tetragonal Ti-Rh-Cu compound Ti8RhCu3 (space group P4/mmm, No. 123) by r²SCAN -> Re(ε) at 633 nm -2.4, ε″(633 nm) 30